DFT-PBEsol predicts that a substitutional silicon impurity at the aluminum site (SiAl) (next to 4 Al, 2 Nb and 6 Ti) in orthorhombic Ti5NbAl6 (space group Immm) (1/18 substitution) has a density of states within about 0.4 eV of the Fermi level of 0.753 states/eV per atom.
SevenNet-0 (machine-learned potential) predicts that monoclinic Ca4S3OCl4 (space group C2) (remark: doubtful: it includes the strain energy of another functional's geometry) has an energy of mixing from CaOCl and CaSCl in the C2/m structure of -4.152 meV/atom.
DFT-HSE06 gives monoclinic Al2SnWO8 (space group Cm) a lattice constant a of 12.16 Å, a lattice constant b of 3.773 Å and a lattice constant c of 6.454 Å.
r²SCAN+rVV10 predicts that the (010) surface of CsNa2H2F (space group Immm) (6.9 Å film) has a computed band gap of 3.87 eV.
DFT-r2SCAN gives the trigonal MgLaCuP2(11-20) surface (space group P3m1) (thickness t = 4.1 Å) a computed smallest direct gap of 1.453 eV.
DFT-PBEsol predicts that a neutral Zn vacancy in CsZnAs (space group P-6m2) (36-atom cell, from the pure elements) has a formation energy of 1.94 eV.
DFT-PBEsol predicts that a substitutional lead impurity at the antimony site (PbSb) in trigonal Ba6PtSb2 (space group P31m) (1/6 substitution) has a substitution energy of 1.03 eV.
r²SCAN+SOC predicts that Y4Ge2N (space group I4/mmm) has a density of states within about 0.4 eV of the Fermi level of 0.598 states/eV per atom.
HSEsol gives tetragonal ZrNbPd12Sb2 (space group I4/mmm) a volume of 15.4 Å³/atom.
DFT-r2SCAN gives a neutral copper vacancy defect (VCu) in orthorhombic PdCuGaO4 (space group Imma) (28 atoms per supercell) a mean outward shift of the defect site's first shell of neighbours of 0.067 Å and a largest shift of a host atom of 0.082 Å.
DFT-HSE06 gives a slab model of the (10-10) surface of TaAu5 (thickness ≈ 13 Å, indexed as {11-20} in the underlying hexagonal cell) a work function of 5.23 eV.
r²SCAN+D3(BJ) predicts that trigonal InGeTe3 (space group P-31m) has a shear modulus (Hill average) of 15.08 GPa, a Young's modulus (Hill average) of 37.88 GPa, an elastic constant C11 of 77.73 GPa, an elastic constant C12 of 24.92 GPa, an elastic constant C13 of 9.30 GPa and an elastic constant C33 of 27.09 GPa.
DFT-HSE06 predicts that rhombohedral ordered CdS0.8Se0.2 (space group R-3m) has a computed smallest direct gap of 1.168 eV.
DFT-r2SCAN gives a substitutional tin impurity at the nickel site (SnNi) in ilmenite-type NiTiO3 (doped with 12.5% tin) (remark: not the ground state) a net spin moment of the cell of 12 μB and a largest spin moment on one atom of 1.616 μB.
r²SCAN+rVV10 gives a substitutional zirconium impurity at the vanadium site (Zr_{V}) (site 1 of 2) in InVO4-I (1/4 substitution) a net spin moment of the cell of 1 μB and a largest spin moment on one atom of 0.482 μB.
DFT-HSE06 gives a slab model of the (110) surface of BaY2Ag3 (approximately 8 Å thick, indexed in the ordered unit cell, with Sr on the outermost Ba sites) a work function of 2.91 eV.